We ran PBE on a neutral hydrogen interstitial defect in rock-salt SrS (calculated in a cell of 32 atoms) and found that its calculated widest gap near the Fermi level is 1.308 eV and its calculated gap between filled and empty levels is 0.670 eV. Experimentally, undoped SrS (face-centred cubic, Fm-3m) has a band gap of 4.3 eV. We ran PBE on a (11-20) film of CoAg (about 8 Å thick ({110} on the underlying cubic axes), with Ru for the outermost Ag) and found that its work function is 4.18 eV.